We ran optB88-vdW//rev-vdW-DF2 on an adlayer of atomic I on Ni/Si-terminated NiSi(111) (1.16 nm² cell) (remark: not checked against measurements; at best metastable in rev-vdW-DF2) and found that its mean formation energy per adsorbate (8.6 per nm², against I2(g)) is -0.90 eV.
We ran a collision-limit estimate on ωB97M-V//PBE0-D3(BJ) on the gas-phase reaction ZnHBr → ZnBr + H (remark: not checked against measurements) and found that its log10 of an upper bound on the high-pressure rate constant in s⁻¹ (200 °C) is -20.0, its log10 of an upper bound on the high-pressure rate constant in s⁻¹ (300 °C) is -13.6 and its log10 of an upper bound on the high-pressure rate constant in s⁻¹ (400 °C) is -9.2.
We ran HSE06 hybrid DFT on interstitial P in monoclinic ZrO2 (space group P21/c) and found that its distance from the P atom to its nearest neighbour, O (charge +5) is 1.53 Å, its distance from the P atom to its nearest neighbour, O (charge +3) is 1.59 Å, its distance from the P atom to its nearest neighbour, O (charge +1) is 1.69 Å, its distance from the P atom to its nearest neighbour, O (charge -1) is 1.73 Å and its distance from the P atom to its nearest neighbour, Zr (charge -3) is 2.46 Å.
When interstitial H in amorphous In-Ga-Zn oxide (In:Ga:Zn = 1:1:4) (156-atom sample no. 6, Fermi level at the conduction band minimum, against ½H2) is calculated with DD-PBE0 (remark: a learned potential made the glass; the activation energy is too high, to judge by measurements), the lowest formation energy plus long-range migration barrier (charge +1) is 0.63 eV.